Calculations on the gas-phase ligand exchange Co(acac)2 + BH3 → CoH(acac) + BH2OC(CH3)(CHC(CH3)(O)) (acac: acetylacetonate) with ωB97X-D3(BJ) yield a Co-H distance (new bond in the first product) of 1.58 Å, a Co-H Mayer bond order (new bond in the first product) of 0.98, a Hirshfeld charge on the Co in the first product of 0.37 e, a B-O distance (new bond in the second product) of 1.53 Å, a B-O Mayer bond order (new bond in the second product) of 1.58 and a Hirshfeld charge on the B in the second product of 0.06 e.
Calculations on gaseous CoH(CO)2⁺ (doublet, cation of: dicarbonylhydridocobalt) with ωB97X-D3(BJ) yield a Co-H distance of 1.439 Å, a Co-C distance (center to ligand) of 1.893 Å, a C-Co-C angle of 166 degrees and a C-Co-H angle of 83 degrees.
With ωB97X-D3(BJ), we obtain for gaseous CoH(CO)3 (name: tricarbonylhydridocobalt) a Co-H distance of 1.504 Å, a Co-C distance (center to ligand) of 1.790 Å, a smallest C-Co-C angle of 101 degrees, a largest C-Co-C angle of 158 degrees, a smallest C-Co-H angle of 79 degrees and a largest C-Co-H angle of 180 degrees.
Calculations on the gas-phase ligand-exchange reaction CoCl2 + AlH3 → CoHCl + AlH2Cl with ωB97X-D3(BJ) yield a Co-H distance (new bond in the first product) of 1.57 Å, a Co-H Mayer bond order (new bond in the first product) of 0.96, a Hirshfeld charge on the Co in the first product of 0.47 e, a Al-Cl distance (new bond in the second product) of 2.10 Å, a Al-Cl Mayer bond order (new bond in the second product) of 1.18 and a Hirshfeld charge on the Al in the second product of 0.52 e.
With ωB97X-D3(BJ), we obtain for the gas-phase ligand exchange CoCp(CO)2 + AlH3 → CoH(CO)2 + AlH2Cp a Co-H distance (new bond in the first product) of 1.58 Å, a Co-H Mayer bond order (new bond in the first product) of 0.88, a Hirshfeld charge on the Co in the first product of 0.10 e, a Al-C distance (new bond in the second product) of 2.23 Å, a Al-C Mayer bond order (new bond in the second product) of 1.88 and a Hirshfeld charge on the Al in the second product of 0.40 e.